DFT results

RPBE ΔSCF on r²SCAN+rVV10 geometries predicts that a surface Co atom (bonded to 9 Co, and to O of the adsorbate; 0.1 Å above the adsorbate-free surface's top heavy atom; one of 2 alike) beside intact adsorbed butanal on bare Co(0001) (coverage 1.19 per nm²) (remark: its lab check passed, but had no case like this; about the mean of a spin-split line) has a Co 2p3/2 BE shift from the substrate signal of -0.14 eV.